Computed values

At the HSE level, Cr2AgSe4 [Fd-3m] (spins parallel) shows a net magnetic moment μ of 0.77 μ_B/atom.
According to LDA, InRhCo2C [P4/mmm] (on the lattice of MgRhCo2C) has a net magnetic moment μ of 0.00 μ_B/atom.
According to HSE06+D3, CH4N2O [Pnma] has a calculated band gap of 6.92 eV.
At the GGA-PBEsol level, AgTlVF6 [F-43m] (-1.5% biaxial strain in the (111) plane) shows an average volume per atom of 16.8 Å^3/atom.